{"formula": "Nb3Mo13", "sg": "Pm-3m", "xc": "r2SCAN", "D(E) averaged from about 0.4 eV below to about 0.4 eV above E_F [states/eV per atom]": 0.472}
{"formula": "Ti4Ta4W3(100) surface", "sg": "C2/m", "case": "14.4 Å film", "xc": "LDA", "D(E) averaged from about 0.2 eV below to about 0.2 eV above E_F [states/eV per atom]": 1.332}